Computed values

When a sheet of monoclinic TeS2 (space group C2, #5) (4 layers) is calculated with sX-LDA, the ionization potential is 6.03 eV.
When a Cd-on-Gd substitution (Cd_Gd) in tetragonal VGdO4 (space group I4_1/amd, #141) (1 in 6) is calculated with DFT-r2SCAN, the theoretical widest gap near the Fermi level is 3.295 eV and the theoretical gap between filled and empty levels is 0.000 eV.
We ran BEEF-vdW on the (110) surface of ScCuSe2 (space group C2/m) (11.1 Å film) and found that its theoretical band gap is 1.16 eV.
We ran GAM on the tetragonal Au4Mn3(110) surface (space group I4/mmm, #139) (7.0 Å film) (remark: not the ground state; doubtful: it includes the strain energy of another functional's geometry) and found that its surface energy is 0.66 J/m2.